Calculated properties

r²SCAN+rVV10 predicts that Tl6In6Se11S [C2/m] has a crystallographic density D_x of 7.40 g cm⁻³ and a cohesive energy per atom of 3.24 eV/atom.
r²SCAN+rVV10 gives Zr3Rh2IrBi3 [P3m1] a crystallographic density D_x of 10.98 g cm⁻³, a formation energy with respect to competing phases of 0 meV per atom and a cohesive energy per atom of 5.80 eV/atom.
DFT (r2SCAN) gives BaHf3P4 [R-3m] a crystallographic density D_x of 7.94 g cm⁻³, a formation energy with respect to competing phases of 41 meV per atom, a cohesive energy per atom of 5.68 eV/atom and a D(E_F) of 0.25 per eV per atom.
rev-vdW-DF2 gives PbI2 [P63/mmc] a crystallographic density D_x of 6.08 g cm⁻³ and a formation energy with respect to competing phases of 75 meV per atom. As measured, PbI2 (P-3m1) has a density of 6.16 g/cm³ (specific gravity).
DFT (r2SCAN) gives La3Yb [Pm-3m] a crystallographic density D_x of 6.73 g cm⁻³, a cohesive energy per atom of 3.44 eV/atom and a D(E_F) of 1.57 per eV per atom.
DFT (r2SCAN) predicts that LaNi5Sb3 [P4/mmm] has a crystallographic density D_x of 8.48 g cm⁻³, a formation energy with respect to competing phases of 75 meV per atom, a cohesive energy per atom of 4.26 eV/atom and a D(E_F) of 0.69 per eV per atom.
DFT (r2SCAN) predicts that KBS2O8 [P4/ncc] has a crystallographic density D_x of 2.67 g cm⁻³, a formation energy with respect to competing phases of -41 meV per atom and a cohesive energy per atom of 4.78 eV/atom.
DFT (r2SCAN) predicts that BaGeH [Cmcm] has a crystallographic density D_x of 4.79 g cm⁻³, a formation energy with respect to competing phases of 57 meV per atom, a cohesive energy per atom of 3.33 eV/atom and a D(E_F) of 0.27 per eV per atom.
DFT (r2SCAN) predicts that AgPbSI [P3m1] has a crystallographic density D_x of 6.52 g cm⁻³ and a cohesive energy per atom of 2.91 eV/atom.
DFT (r2SCAN) gives Li4Mg2Pd3Si3 [P3m1] a crystallographic density D_x of 4.80 g cm⁻³, a formation energy with respect to competing phases of 6 meV per atom, a cohesive energy per atom of 3.52 eV/atom and a D(E_F) of 0.29 per eV per atom.
r²SCAN+rVV10 gives Li3YI6 [C2] a crystallographic density D_x of 4.40 g cm⁻³, a formation energy with respect to competing phases of 3 meV per atom and a cohesive energy per atom of 3.26 eV/atom.
DFT (r2SCAN) predicts that NaLi2(BF4)3 [Cmcm] has a crystallographic density D_x of 2.51 g cm⁻³, a formation energy with respect to competing phases of 10 meV per atom and a cohesive energy per atom of 5.02 eV/atom.
r²SCAN+rVV10 predicts that RbTlPt3Se4 [Cm] has a crystallographic density D_x of 8.57 g cm⁻³, a formation energy with respect to competing phases of 60 meV per atom and a cohesive energy per atom of 4.16 eV/atom.
r²SCAN+rVV10 gives K2Na6Ni3Ga4 [C2/m] a crystallographic density D_x of 2.50 g cm⁻³, a formation energy with respect to competing phases of 81 meV per atom, a cohesive energy per atom of 2.49 eV/atom and a D(E_F) of 0.42 per eV per atom.
DFT-PBEsol gives LuRh7 [Fm-3m] a crystallographic density D_x of 12.97 g cm⁻³ and a D(E_F) of 0.92 per eV per atom.
DFT-PBE predicts that LuNiIrB [P3212] has a crystallographic density D_x of 12.69 g cm⁻³, a formation energy with respect to competing phases of -13 meV per atom, a cohesive energy per atom of 6.30 eV/atom and a D(E_F) of 0.57 per eV per atom.
DFT (r2SCAN) gives HfHg [P4/nmm] a crystallographic density D_x of 14.69 g cm⁻³, a formation energy with respect to competing phases of 42 meV per atom, a cohesive energy per atom of 3.50 eV/atom and a D(E_F) of 0.69 per eV per atom.
DFT (r2SCAN) predicts that MgCdPb [P4mm] has a crystallographic density D_x of 7.76 g cm⁻³, a formation energy with respect to competing phases of 46 meV per atom, a cohesive energy per atom of 1.91 eV/atom and a D(E_F) of 0.42 per eV per atom.
DFT (r2SCAN) predicts that cotunnite HfO2 [Pnma] has a crystallographic density D_x of 11.76 g cm⁻³, a formation energy with respect to competing phases of 116 meV per atom and a cohesive energy per atom of 7.70 eV/atom. In experiments on HfO2 (monoclinic, P21/c), the cohesive energy is 7.6959 eV per atom (0 K). In experiments on HfO2 (phase not stated), the density is 10.108 g/cm³ (X-ray diffraction).
DFT (r2SCAN) predicts that MgPtTe [F-43m] has a crystallographic density D_x of 8.98 g cm⁻³, a formation energy with respect to competing phases of 78 meV per atom, a cohesive energy per atom of 3.95 eV/atom and a D(E_F) of 0.13 per eV per atom.
r²SCAN+rVV10 predicts that K3Cu3Ta2S8 [C2/c] has a crystallographic density D_x of 3.93 g cm⁻³, a formation energy with respect to competing phases of -4 meV per atom and a cohesive energy per atom of 4.65 eV/atom.
DFT (r2SCAN) predicts that BaSrNb2O7 [Cmc21] has a crystallographic density D_x of 5.46 g cm⁻³ and a cohesive energy per atom of 6.51 eV/atom.
DFT (r2SCAN) predicts that YPdIn2 [Cmcm] has a crystallographic density D_x of 8.02 g cm⁻³, a formation energy with respect to competing phases of 8 meV per atom, a cohesive energy per atom of 4.02 eV/atom and a D(E_F) of 0.39 per eV per atom.
vdW-DF3-opt2 predicts that PbBi2CdO6 [R-3] has a crystallographic density D_x of 8.69 g cm⁻³.